Computed values

1. CuIrRhBa (R3m, rhombohedral): r2SCAN meta-GGA number of 3d electrons per copper atom in filled states 9.7, centroid of the occupied Cu 3d PDOS (E<sub>F</sub> = 0) -2.90 eV
2. BiNi2Te2 (R-3m): r²SCAN+rVV10 number of 6s electrons per bismuth atom in filled states 1.9, centroid of the occupied Bi 6s PDOS (E<sub>F</sub> = 0) -10.93 eV, number of 6p electrons per bismuth atom in filled states 3.3, centroid of the occupied Bi 6p PDOS (E<sub>F</sub> = 0) -3.21 eV, number of 3d electrons per nickel atom in filled states 8.9, centroid of the occupied Ni 3d PDOS (E<sub>F</sub> = 0) -1.93 eV
3. chalcopyrite MgSiAs<sub>2</sub>: r2SCAN meta-GGA number of 3p electrons per silicon atom in filled states 2.4, number of 4s electrons per arsenic atom in filled states 1.6, occupied As 4s band center relative to the valence band maximum -10.54 eV, number of 4p electrons per arsenic atom in filled states 4.1, occupied As 4p band center relative to the valence band maximum -2.36 eV
4. AlGa<sub>3</sub>Pt<sub>4</sub>Ba<sub>2</sub> (P-4m2, tetragonal): r2SCAN meta-GGA number of 4p electrons per gallium atom in filled states 2.2, centroid of the occupied Ga 4p PDOS (E<sub>F</sub> = 0) -3.33 eV, number of 3p electrons per aluminum atom in filled states 2.0, centroid of the occupied Al 3p PDOS (E<sub>F</sub> = 0) -3.56 eV
5. LaFe12B6 (R-3m): r2SCAN meta-GGA number of 5d electrons per lanthanum atom in filled states 2.3, centroid of the occupied La 5d PDOS (E<sub>F</sub> = 0) -2.95 eV, number of 4f electrons per lanthanum atom in filled states 0.2, centroid of the occupied La 4f PDOS (E<sub>F</sub> = 0) -2.29 eV, number of 3d electrons per iron atom in filled states 6.7, centroid of the occupied Fe 3d PDOS (E<sub>F</sub> = 0) -2.87 eV
6. Ca<sub>5</sub>BaTe<sub>6</sub> (C2/m, monoclinic): r²SCAN+rVV10 number of 5p electrons per barium atom in filled states 6.0, occupied Ba 5p band center relative to the valence band maximum -12.67 eV, number of 5s electrons per tellurium atom in filled states 1.8, occupied Te 5s band center relative to the valence band maximum -9.93 eV, number of 5p electrons per tellurium atom in filled states 5.4, occupied Te 5p band center relative to the valence band maximum -1.53 eV
7. GaCo (P2<sub>1</sub>, monoclinic): r2SCAN meta-GGA number of 3d electrons per cobalt atom in filled states 7.9, centroid of the occupied Co 3d PDOS (E<sub>F</sub> = 0) -1.92 eV, number of 4s electrons per gallium atom in filled states 1.1, centroid of the occupied Ga 4s PDOS (E<sub>F</sub> = 0) -6.99 eV, number of 4p electrons per gallium atom in filled states 2.3, centroid of the occupied Ga 4p PDOS (E<sub>F</sub> = 0) -4.13 eV
8. Ba3InAs3 (Pnma): r²SCAN+rVV10 number of 5p electrons per barium atom in filled states 6.0, occupied Ba 5p band center relative to the valence band maximum -13.16 eV, number of 5s electrons per indium atom in filled states 1.1, occupied In 5s band center relative to the valence band maximum -5.75 eV, number of 5p electrons per indium atom in filled states 2.0, number of 4s electrons per arsenic atom in filled states 1.7
9. Fe<sub>2</sub>AsS<sub>3</sub> (Pm, monoclinic): r2SCAN meta-GGA number of 3p electrons per sulfur atom in filled states 4.4, centroid of the occupied S 3p PDOS (E<sub>F</sub> = 0) -4.73 eV
10. CoK<sub>2</sub>Cl<sub>4</sub>F<sub>2</sub> (C2/m, monoclinic): r²SCAN+U number of 3p electrons per potassium atom in filled states 6.0, occupied K 3p band center relative to the valence band maximum -11.34 eV, number of 3d electrons per cobalt atom in filled states 7.0, occupied Co 3d band center relative to the valence band maximum -3.82 eV, number of 3p electrons per chlorine atom in filled states 5.5, occupied Cl 3p band center relative to the valence band maximum -1.62 eV
11. CeNpS4 (P4/mmm): r2SCAN meta-GGA number of 5d electrons per cerium atom in filled states 2.0, number of 4f electrons per cerium atom in filled states 1.1, occupied Ce 4f band center relative to the valence band maximum -0.84 eV, number of 6d electrons per neptunium atom in filled states 2.2, number of 5f electrons per neptunium atom in filled states 4.0, occupied Np 5f band center relative to the valence band maximum -0.54 eV
12. CaFeTiP<sub>3</sub>O<sub>12</sub> (R3c, rhombohedral): r²SCAN+U number of 3d electrons per iron atom in filled states 5.6, occupied Fe 3d band center relative to the valence band maximum -5.64 eV, number of 3d electrons per titanium atom in filled states 1.9, occupied Ti 3d band center relative to the valence band maximum -4.15 eV, number of 3p electrons per phosphorus atom in filled states 1.0, occupied P 3p band center relative to the valence band maximum -5.25 eV
13. Mg2GeBi (R3m): r²SCAN+rVV10 number of 6p electrons per bismuth atom in filled states 4.0, centroid of the occupied Bi 6p PDOS (E<sub>F</sub> = 0) -2.52 eV
14. In<sub>3</sub>Pd<sub>5</sub>Ba<sub>2</sub> (Ibam, orthorhombic): r2SCAN meta-GGA number of 5p electrons per indium atom in filled states 2.1, centroid of the occupied In 5p PDOS (E<sub>F</sub> = 0) -2.53 eV
15. CoFeSc<sub>4</sub> (P4/mmm, tetragonal): r2SCAN meta-GGA number of 3d electrons per scandium atom in filled states 1.9, centroid of the occupied Sc 3d PDOS (E<sub>F</sub> = 0) -1.44 eV, number of 3d electrons per iron atom in filled states 6.9, centroid of the occupied Fe 3d PDOS (E<sub>F</sub> = 0) -1.81 eV, number of 3d electrons per cobalt atom in filled states 7.9, centroid of the occupied Co 3d PDOS (E<sub>F</sub> = 0) -2.16 eV
16. GaAuZr<sub>2</sub> (P4/mmm, tetragonal): r2SCAN meta-GGA number of 4d electrons per zirconium atom in filled states 3.2, centroid of the occupied Zr 4d PDOS (E<sub>F</sub> = 0) -1.98 eV, number of 5d electrons per gold atom in filled states 9.5, centroid of the occupied Au 5d PDOS (E<sub>F</sub> = 0) -5.12 eV, number of 4s electrons per gallium atom in filled states 1.1, centroid of the occupied Ga 4s PDOS (E<sub>F</sub> = 0) -6.77 eV
17. Ga<sub>2</sub>AuMg<sub>8</sub> (C2/m, monoclinic): r2SCAN meta-GGA number of 5d electrons per gold atom in filled states 9.8, centroid of the occupied Au 5d PDOS (E<sub>F</sub> = 0) -5.36 eV, number of 4s electrons per gallium atom in filled states 1.7, centroid of the occupied Ga 4s PDOS (E<sub>F</sub> = 0) -6.51 eV, number of 4p electrons per gallium atom in filled states 3.9, centroid of the occupied Ga 4p PDOS (E<sub>F</sub> = 0) -2.49 eV
18. IrTi<sub>3</sub>S<sub>6</sub> (R-3, rhombohedral): r2SCAN meta-GGA number of 3d electrons per titanium atom in filled states 2.8, centroid of the occupied Ti 3d PDOS (E<sub>F</sub> = 0) -3.22 eV, number of 5d electrons per iridium atom in filled states 7.6, centroid of the occupied Ir 5d PDOS (E<sub>F</sub> = 0) -3.74 eV, number of 3p electrons per sulfur atom in filled states 4.5, centroid of the occupied S 3p PDOS (E<sub>F</sub> = 0) -4.39 eV
19. CoErGe (Pnma, orthorhombic): r2SCAN meta-GGA number of 5d electrons per erbium atom in filled states 2.3, centroid of the occupied Er 5d PDOS (E<sub>F</sub> = 0) -2.63 eV, number of 3d electrons per cobalt atom in filled states 7.8, centroid of the occupied Co 3d PDOS (E<sub>F</sub> = 0) -1.97 eV, number of 4s electrons per germanium atom in filled states 1.3, centroid of the occupied Ge 4s PDOS (E<sub>F</sub> = 0) -9.17 eV
20. K<sub>4</sub>I<sub>2</sub>O<sub>9</sub> (P6<sub>3</sub>/mmc, hexagonal): r2SCAN meta-GGA number of 3p electrons per potassium atom in filled states 6.0, occupied K 3p band center relative to the valence band maximum -11.43 eV, number of 5p electrons per iodine atom in filled states 1.5, occupied I 5p band center relative to the valence band maximum -5.63 eV, number of 2p electrons per oxygen atom in filled states 5.0, occupied O 2p band center relative to the valence band maximum -2.00 eV
21. CuLuBaS<sub>3</sub> (Cmcm, orthorhombic): r2SCAN meta-GGA number of 5p electrons per barium atom in filled states 6.0, occupied Ba 5p band center relative to the valence band maximum -12.93 eV, number of 5d electrons per lutetium atom in filled states 2.0, number of 4f electrons per lutetium atom in filled states 14, occupied Lu 4f band center relative to the valence band maximum -4.53 eV, number of 3d electrons per copper atom in filled states 9.7
22. La4NiAg3 (Pmm2): r2SCAN meta-GGA number of 5d electrons per lanthanum atom in filled states 2.3, centroid of the occupied La 5d PDOS (E<sub>F</sub> = 0) -1.60 eV, number of 4f electrons per lanthanum atom in filled states 0.1, centroid of the occupied La 4f PDOS (E<sub>F</sub> = 0) -1.54 eV, number of 3d electrons per nickel atom in filled states 8.9, centroid of the occupied Ni 3d PDOS (E<sub>F</sub> = 0) -1.73 eV
23. In<sub>6</sub>Sc<sub>5</sub>La (Immm, orthorhombic): r2SCAN meta-GGA number of 5s electrons per indium atom in filled states 1.2, centroid of the occupied In 5s PDOS (E<sub>F</sub> = 0) -5.96 eV, number of 5p electrons per indium atom in filled states 2.3, centroid of the occupied In 5p PDOS (E<sub>F</sub> = 0) -2.52 eV
24. Sc5Hf5Ge6 (Amm2): r2SCAN meta-GGA number of 4p electrons per germanium atom in filled states 3.2, centroid of the occupied Ge 4p PDOS (E<sub>F</sub> = 0) -2.96 eV